DFT results

formula  space group  case  method  remark  result
ordered W0.5Mo0.5S0.5Se1.5  Pmm2, #25  Sb incorporated on the S sublattice, 1 in 8  mBEEF  doubtful: it includes the strain energy of another functional's geometry  substitution energy 2.47 eV
BaSrZnP2  Cmc21  (100) surface, 4.2 Å film  DFT-HSE06  -  calculated lowest direct band-gap energy E_dir 1.490 eV
YbMgGe  Pnma  neutral Mg-on-Ge antisite, 24-atom cell, from the pure elements  MACE-MPA-0 (machine-learned potential)  -  E_form 2.61 eV
(100) Cs2CaCl2I2 surface  I4/mmm, #139  8.1 Å film  PET-OMat-S (machine-learned potential)  -  surface energy 0.16 J/m^2
α-PbO2  Pbcn  Bi substituting for Pb, 1 in 8  DFT-HSE06  doubtful: it includes the strain energy of another functional's geometry  substitution energy -0.54 eV
Sr2InRh3Sn4  P-4m2, #115  -  DFT-HSE06  -  N(E) within ~0.4 eV of EF 0.484 states/eV per atom
(110) MgSc5Ir4 surface  P4/mmm, #123  6.6 Å film  DFT-r2SCAN  -  average distance from each atom to its closest neighbor 2.720 Å; film thickness t from the outermost nuclear positions 4.752 Å; closest atom–atom distance 2.621 Å
TiSn3NbS10  P3m1, #156  neutral antisite S on the Sn sublattice (site 1 of 3), 45-atom cell, from the pure elements  MACE-MPA-0 (machine-learned potential)  doubtful: it includes the strain energy of another functional's geometry  E_form 2.86 eV